DFT results

[r2SCAN+rVV10] K2TcBr5Cl [I4mm]: theoretical band-gap energy = 1.76 eV
[r2SCAN meta-GGA] Sr2Rh12Si7 [P-6]: interband part of Im ε(ω) at a photon energy of 3 eV = 12, interband part of Im ε(ω) at a photon energy of 5 eV = 6.1